{"compound": "Rb4CaNp3O12", "space_group": "Im-3m", "method": "DFT-r2SCAN", "nearest-neighbour bond length d(Np–O) [Å]": 1.93, "nearest-neighbour bond length d(Ca–O) [Å]": 2.38, "nearest-neighbour bond length d(Rb–O) [Å]": 3.05}
{"compound": "VRh5In4", "space_group": "P4/mmm, tetragonal", "method": "DFT-r2SCAN", "nearest-neighbour bond length d(V–Rh) [Å]": 2.61, "nearest-neighbour bond length d(Rh–In) [Å]": 2.77}
{"compound": "FrCeSe2", "space_group": "R-3m, rhombohedral", "method": "r2SCAN+rVV10", "nearest-neighbour bond length d(Ce–Se) [Å]": 3.00, "nearest-neighbour bond length d(Fr–Se) [Å]": 3.68}
{"compound": "VNi3Pt12", "space_group": "P4/mmm", "method": "DFT-r2SCAN", "nearest-neighbour bond length d(Ni–Pt) [Å]": 2.71, "nearest-neighbour spacing d(Pt–Pt) [Å]": 2.72, "nearest-neighbour bond length d(V–Pt) [Å]": 2.73}
{"compound": "Cr2Ni5Rh", "space_group": "Immm", "method": "DFT-r2SCAN", "nearest-neighbour bond length d(Cr–Ni) [Å]": 2.53, "nearest-neighbour bond length d(Cr–Rh) [Å]": 2.53, "nearest-neighbour spacing d(Ni–Ni) [Å]": 2.53}
{"compound": "Co2RuZnN", "space_group": "P4/mmm, tetragonal", "method": "DFT-r2SCAN", "nearest-neighbour bond length d(Co–N) [Å]": 1.87, "nearest-neighbour bond length d(Ru–N) [Å]": 1.98, "nearest-neighbour bond length d(Ru–Zn) [Å]": 2.65}
{"compound": "Ba2Ir2In3Sn", "space_group": "Cm, monoclinic", "method": "DFT-r2SCAN", "nearest-neighbour bond length d(Ir–Sn) [Å]": 2.74, "nearest-neighbour bond length d(Ir–In) [Å]": 2.76, "nearest-neighbour bond length d(Ba–Ir) [Å]": 3.17}
{"compound": "SrY2Te4", "space_group": "P2/m, monoclinic", "method": "r2SCAN+rVV10", "nearest-neighbour bond length d(Y–Te) [Å]": 3.03, "nearest-neighbour bond length d(Sr–Te) [Å]": 3.25}